DFT results

[a mean-field microkinetic model on optB88-vdW//rev-vdW-DF2 (worse than guessing on published processes)] Rh thermal ALD process [RhCl(PF3)2]2/NH3 on Rh(211), doses: 10 Pa for 2 s then 100 Pa for 10 s, with 5 s purges (remark: this model missed its lab check; every site acts as a step edge in the model; self-limited growth): net growth per cycle (GPC) of Rh at 200 °C = 3.2 atoms/nm², net growth per cycle (GPC) of Rh at 300 °C = 5.1 atoms/nm²